Simulation summary

Formula & Case & Method & Remark & Result \\
\hline
the reaction HI* → H* + I* on Mo(110) precovered with 6.2 Br per nm² & 1.12 nm² cell & optB88-vdW//rev-vdW-DF2 & the same calculation in rev-vdW-DF2 missed its lab check on clean surfaces' barriers; any barrier to entering the layer is left out; the saddle is mainly another motion than the bond's breaking & energy of the transition state relative to the gas-phase reactant -0.53 eV \\
CH$_3$CH$_2$I* → CH$_3$CHI* + H* on Ru(0001) precovered with 0.6 cymene nm⁻² & 1.59 nm² cell, cymene: p-cymene & RPBE//rev-vdW-DF2 & any barrier to entering the layer is left out; only an estimate, as no saddle converged; further bonds break past the saddle; the top lies below the separated reactants or products & energy of the transition state relative to the gas-phase reactant 0.44 eV \\
the reaction Ir(cod)(Cp)* → Ir(cod)* + (Cp)* on Ir(211) precovered with 5.5 H per nm² & 1.82 nm² cell, cod: 1,5-cyclooctadiene & rev-vdW-DF2 & this method missed its lab check on clean surfaces' barriers; a lower path may have been missed & energy of the transition state relative to the gas-phase reactant -2.79 eV \\
adsorbed (CH3)2NNH2 splitting into adsorbed N(CH3)2 and NH2 on Rh(111) predosed with 1.9 (Cp) per nm² & lateral cell area: 1.57 nm² & rev-vdW-DF2 & this method missed its lab check on clean surfaces' barriers; any barrier to entering the layer is left out & energy of the transition state relative to the gas-phase reactant -0.95 eV \\
the reaction Nb(CH3)3Cl2* → Nb(CH3)3Cl* + Cl* on Si-terminated NbSi2(10-12) precovered with 9.8 H per nm² & 1.53 nm² cell & RPBE//rev-vdW-DF2 & the saddle has no imaginary mode on a rigid slab; the surface itself rearranges; the layer rearranges into a higher form than its reference, and a lower one may exist & energy of the transition state relative to the gas-phase reactant 1.61 eV; energy of the transition state less that on the clean surface, both relative to the gas 1.01 eV \\